First-principles data

GGA-PBEsol gives orthorhombic AsCuKRb in Ama2, #40 a Voigt–Reuss–Hill shear modulus of 9.04 GPa, a Hill Young's modulus E_H of 23.77 GPa, a Poisson's ratio (Voigt–Reuss–Hill average) of 0.315, a polycrystalline P-wave velocity of 2.966 km s⁻¹, a polycrystalline transverse sound velocity of 1.542 km s⁻¹ and a Debye temperature from elastic constants of 167.8 K.
GGA-PBEsol gives the (101) surface of tetragonal Fe4RuV5 in P4/mmm, #123 (thickness t = 8.5 Å) (remark: doubtful) an average nearest-neighbour interatomic distance of 2.350 Å, a slab thickness between the outermost nuclei of 7.597 Å and a separation of the closest pair of atoms of 2.243 Å.
r2SCAN meta-GGA gives neutral Pt on the Pd site (PtPd) in tetragonal FeNiPdPt in I-4m2, #119 (32 atoms per supercell) a mean radial shift ⟨Δr⟩ of the defect's first neighbours (negative if inward) of 0.001 Å and a greatest distance moved by any host atom of 0.022 Å.
EAM (force field) predicts that monoclinic Cu6PdPt5 in P2/m, #10 has a Voigt–Reuss–Hill shear modulus of 51.54 GPa, a Hill Young's modulus E_H of 141.7 GPa, a Poisson's ratio (Voigt–Reuss–Hill average) of 0.374, a polycrystalline P-wave velocity of 4.033 km s⁻¹, a polycrystalline transverse sound velocity of 1.808 km s⁻¹ and a Debye temperature from elastic constants of 259.3 K.
HSE06 hybrid DFT predicts that I substituting for Se in a sheet of SbSeCl (1 in 10) (remark: doubtful: it includes the strain energy of another functional's geometry) has a substitutional energy of 0.9 eV.
r2SCAN meta-GGA gives the (110) surface of orthorhombic Al4Au3Ca2Si2 in Cmmm, #65 (thickness t = 8.1 Å) a work function of 4.1 eV.
r²SCAN+SOC gives a neutral Al vacancy in Y4AlSe2 in P21/m (28-atom cell) a N(E) within ~0.4 eV of E_F of 0.700 states/eV per atom.
r²SCAN+rVV10 predicts that the (100) surface of Ga3P2As in C2/m (11.8 Å film) has an electron affinity of 4.0 eV.